DFT results

When Mg2Hf2ZrTiO10 in Cm, No. 8 is calculated with r2SCAN meta-GGA (remark: doubtful: it includes the strain energy of another functional's geometry), the formation energy referenced to the Amm2 phases of MgHfTiO5 and MgHfZrO5 is 3.170 meV per atom.